DFT results

compound & space group & system & method & remark & result \\
\hline
Cu2In2SeS3 & C2 & Cd on In's site & a hydrogen-like model (on r²SCAN's band mass) & a hydrogen-like estimate & ionization energy of the deepest defect level, measured from the nearer band edge 0.05 eV; dopant acceptor level above the VBM 0.05 eV \\
Y6MoO12 & R-3 & Zr on Mo's site & r²SCAN, against HSE06's band edges & - & ionization energy of the deepest defect level, measured from the nearer band edge 1.04 eV \\
pyrochlore Ta$_{2}$Ca$_{2}$O$_{7}$ & - & Al$_\text{i}$ defect & r²SCAN, against HSE06's band edges & - & ionization energy of the deepest defect level, measured from the nearer band edge 0.71 eV \\
ZnMg$_{2}$O$_{3}$ & P$\bar{3}$m1 & Al$_\text{i}$ defect & r²SCAN, against HSE06's band edges & - & ionization energy of the deepest defect level, measured from the nearer band edge 1.52 eV \\